First-principles data

Tl2Pb2S3 (space group C2/c) / r2SCAN+rVV10 / density 7.79 g/cm³ / energy above competing phases 41 meV/atom / cohesive energy 3.40 eV/atom
Zr6H7 (space group R3m) / DFT (r2SCAN) / density 5.66 g/cm³ / energy above competing phases 113 meV/atom / cohesive energy 4.29 eV/atom
LuTiSiH (space group P4/nmm) / DFT (r2SCAN) / density 7.07 g/cm³ / energy above competing phases 60 meV/atom / cohesive energy 4.74 eV/atom / states at Fermi level 0.29 per eV per atom
Cs2V3O8 (space group P4bm) / r2SCAN+U / density 3.75 g/cm³ / energy above competing phases -8 meV/atom
FeAl2O4 (iron(II) aluminate) (space group I41/amd) / r2SCAN+U / density 4.26 g/cm³ / energy above competing phases -8 meV/atom [expt.: FeAl2O4 (hercynite spinel, Fd-3m): density = 4.258 g/cm³]
ZrTiGa2 (space group P4/mmm) / DFT (r2SCAN) / density 6.77 g/cm³ / cohesive energy 4.53 eV/atom / states at Fermi level 0.641 per eV per atom
BaAuZnSb2 (space group I-4m2) / r2SCAN+rVV10 / density 7.95 g/cm³ / energy above competing phases 123 meV/atom / cohesive energy 3.22 eV/atom / states at Fermi level 0.38 per eV per atom
MnCrO3 (space group Cc) / r2SCAN+rVV10 / density 5.27 g/cm³ / energy above competing phases 26 meV/atom / cohesive energy 5.43 eV/atom
LiRuGe (space group P-3m1) / DFT (r2SCAN) / density 7.51 g/cm³ / energy above competing phases 43 meV/atom / cohesive energy 4.20 eV/atom / states at Fermi level 0.45 per eV per atom
RbLaSe4 (space group P4/nbm) / DFT (PBE) / density 4.82 g/cm³ / energy above competing phases 8 meV/atom / cohesive energy 3.80 eV/atom
Fe3CrO6 (space group C2) / r2SCAN+U / density 4.86 g/cm³ / energy above competing phases 44 meV/atom
CuTaS3 (space group P21/m) / DFT (r2SCAN) / density 5.51 g/cm³ / energy above competing phases 22 meV/atom / cohesive energy 5.04 eV/atom